DFT results

Fe2Mn (I4/mmm, #139), (001) face, thickness t = 10.6 Å by DFT-r2SCAN -> density of states within about 0.2 eV of the Fermi level 0.842 states/eV per atom, spin polarisation near the Fermi level -19.70 %, largest spin moment on one atom 2.931 μB
InAl2GaAs3Sb (Cm, #8), (010) face, thickness t = 10.4 Å by DFT-r2SCAN -> ionization energy 5.25 eV
rutile (TiO2), neutral C at an interstitial site, 24-atom host supercell, O-rich regime by DFT-PBEsol -> defect formation energy 4.94 eV
HfZr2TiTe8 (P2/m) by r2SCAN+rVV10 (remark: doubtful: the average over energy may be far from the value at the Fermi level itself, and can even change the other way) -> density of states within about 0.4 eV of the Fermi level 0.293 states/eV per atom
NaLiAg2Cl4 (Pmm2, #25) by DFT-r2SCAN (remark: doubtful: it includes the strain energy of another functional's geometry) -> energy of formation -1.34 eV/atom
In2AsSb (Pmn2_1, #31), (100) face, thickness t = 4.5 Å by PBE+D4 (remark: doubtful: it includes the strain energy of another functional's geometry) -> surface energy 0.49 J/m2
Sb4Se3Te3 (Pm) by DFT (LDA) -> mean electron mass 0.25 m_e
GaAl5N6 (P31m, #157), substitutional C on the N site (site 2 of 3), 1/18 substitution by SevenNet-0+D3(BJ) (machine-learned potential) -> substitution energy 3.84 eV
MnCo (P-6m2, #187), (11-20) face, thickness t = 4.9 Å by DFT-PBEsol (remark: doubtful) -> net moment 0.74 μB/atom
GaS, neutral S vacancy in a sheet, 36-atom host supercell, Ga-rich regime by PBE+D3 (remark: doubtful: it includes the strain energy of another functional's geometry) -> defect formation energy 1.57 eV
ReO3-type AlF3 by DFT-r2SCAN -> lattice constant a 3.592 Å, density 3.008 g/cm³, mean distance to the nearest neighbour 1.796 Å, mean distance from F to its 2 nearest neighbours 1.796 Å; vs experiment: AlF3 (R-3c): density = 3.07 g/cm³ (288 to 298 K)
ScGaAl2As4 (I4/mmm, #139), substitutional O on the As site (next to 2 Al, 2 Ga and 2 Sc), 1/16 substitution by LAK -> density of states within about 0.4 eV of the Fermi level 0.232 states/eV per atom
PdNi2 (P-3m1, #164), (11-20) face, thickness t = 5.2 Å by DFT-PBEsol -> mean distance to the nearest neighbour 2.399 Å, distance between the film's outermost nuclei 4.121 Å, shortest distance between two atoms 2.331 Å
cubic La2O3 (Ia-3), Ba substituting for La (site 2 of 2), 1 in 16 by AM05 (remark: doubtful: it includes the strain energy of another functional's geometry) -> substitution energy 4.02 eV
Cd2ZnSeSTe (Pmm2, #25), neutral Zn antisite on the Cd site (site 1 of 4), 24-atom supercell, elemental reference states by DFT-PBE -> defect formation energy -0.11 eV
Nb6AlGa (Pm-3) by DFT-PBEsol -> density of states within about 0.4 eV of the Fermi level 1.254 states/eV per atom, energy of mixing from Nb3Ga and Nb3Al in the Pm-3n structure -3.534 meV/atom
BN (P-6m2, #187), 2D sheet, 5 layers thick by DFT-r2SCAN -> electron affinity 1.07 eV; vs experiment: BN (cubic, F-43m): electron affinity = -0.3 eV
CdPbSTe (R3m, #160), (11-20) face, thickness t = 4.2 Å by DFT-PBEsol -> ionization energy 5.11 eV
CrFe2 (P-3m1, #164) by vdW-DF -> net moment 1.21 μB/atom
Ba4Ti2PtO10 (Cmce), neutral Ti vacancy, 34-atom cell by DFT-PBEsol -> net spin moment of the cell 4 μB, largest spin moment on one atom 0.619 μB
NaYF4 (R-3m, #166), (11-20) face, thickness t = 3.9 Å by DFT-PBEsol -> ionization energy 8.36 eV
Sr2TiSnO6 (Fm-3m, #225) by DFT-r2SCAN -> volume 12.7 Å³/atom
SrCaTi2O6 (I-42m, #121), (100) face, thickness t = 10.8 Å by rigid-ion Morse (force field) -> surface energy 1.58 J/m2
KNaBi2Hf4O12 (Pmm2) by SevenNet-l3i5 (machine-learned potential) -> highest zone-centre vibration of the computed cell 793.9 cm⁻¹
InAl4As3Sb2 (Cm, #8) by DFT-HSE06 -> calculated band gap 1.17 eV
Cd4Te3Se (P-43m, #215) by PBEsol0 -> calculated band gap 1.88 eV
MgTe (F-43m), neutral Te vacancy, 32-atom cell, Mg-rich by PET-OMat-S (machine-learned potential) -> defect formation energy 1.84 eV
Pr2SnGe2 (P4/mbm, #127) by DFT-PBEsol (remark: doubtful: the run may have ended in a false, metastable or unconverged electronic or spin state) -> density of states within about 0.4 eV of the Fermi level 2.843 states/eV per atom, spin polarisation near the Fermi level 81.47 %, largest spin moment on one atom 1.996 μB
K2O (P-3, #147) by SevenNet-0 (machine-learned potential) -> shear modulus (Hill average) 5.45 GPa, Young's modulus (Hill average) 14.55 GPa, elastic constant C11 38.10 GPa, elastic constant C12 18.27 GPa, elastic constant C13 3.91 GPa, elastic constant C33 18.34 GPa
tetragonal SrHfO3 (I4/mcm), (100) surface, 11.4 Å film by DFT-PBE (remark: doubtful: it includes the strain energy of another functional's geometry) -> surface energy 1.18 J/m2
Ni3GeSi2 (Pmmn, #59) by DFT-PBE -> energy of formation -0.34 eV/atom
In2Al3As5 (R3m), (11-20) surface, 8.3 Å film by DFT-PBEsol -> ionization energy 5.20 eV